{"formula": "rhombohedral Tl4AgPu3S8", "sg": "R-3m", "xc": "r2SCAN+rVV10", "resistivity times mean free path along worst axis [×10⁻¹⁶ Ω m²]": 158, "spin polarisation of current [%]": 100}
{"formula": "rhombohedral NiIr", "sg": "R-3m", "xc": "r²SCAN", "width of hyperbolic range [eV]": 0.00, "mean interband ε2 from 800 to 2500 nm": 66}
{"formula": "monoclinic NbW2Mo8", "sg": "C2/m", "xc": "r²SCAN", "resistivity times mean free path along worst axis [×10⁻¹⁶ Ω m²]": 9.19}
{"formula": "tetragonal LaCoRuB2", "sg": "I-4m2", "xc": "r²SCAN", "electrons per atom (filled shells, Ru 4d)": 7.2, "band centre from the Fermi level (filled shells, Ru 4d) [eV]": -3.22, "electrons per atom (filled shells, B 2p)": 2.4, "band centre from the Fermi level (filled shells, B 2p) [eV]": -3.21}
{"formula": "MgHfN2", "sg": "I41/amd", "xc": "r²SCAN", "electron density of states mass [m_e]": 0.38, "effective density of conduction states at 300 K [per cm³]": 5.8e+18, "distance to the next conduction band [eV]": 2.04, "hole mass [m_e]": 0.64, "hole density of states mass [m_e]": 1.4, "effective density of valence states at 300 K [per cm³]": 4e+19}
{"formula": "C8H16N2NiS2", "sg": "C2/c", "xc": "r2SCAN+rVV10", "energy above hull [meV/atom]": 149, "cohesive energy [eV/atom]": 4.25, "density [g/cm³]": 1.78}
{"formula": "tetragonal TiRu5Ga4", "sg": "P4/mmm", "case": "Mössbauer signal from 99Ru nuclei", "xc": "r²SCAN", "mean isomer shift against Ru metal [mm/s]": -0.47}
{"formula": "SrRu3O12", "sg": "R3c", "xc": "r²SCAN", "log moment slope with log volume": 0.03, "hydrostatic bulk modulus [GPa]": 12.0}
{"formula": "monoclinic Zr4Ni2Ga5", "sg": "P2/m", "xc": "r²SCAN", "formation energy [eV/atom]": -0.6}
{"formula": "rhombohedral K2CdZnCl6", "sg": "R-3", "xc": "r2SCAN+rVV10", "volume [Å³/atom]": 25}
{"formula": "Ca2Ni4InSn3", "sg": "P-4m2", "xc": "r²SCAN", "resistivity times mean free path along worst axis [×10⁻¹⁶ Ω m²]": 21.1}
{"formula": "Ti2Sn(PO4)3", "sg": "R-3c", "xc": "r2SCAN+U", "magnetisation [T]": 0.049}